monolayer NbOClI in the NbOI2 structure, Cl on the upper side and I on the lower side, polar input structure, geometry optimized
functional: r²SCAN+rVV10
remark: not checked against measurements
thickness d (outermost atomic plane to outermost atomic plane): 4.24 Å
in-plane P_2D: 123 pC/m
ΔV (vacuum above minus vacuum below): -1.042 V
mean effective charge of a metal cation over its polar off-centre shift: 9.8 e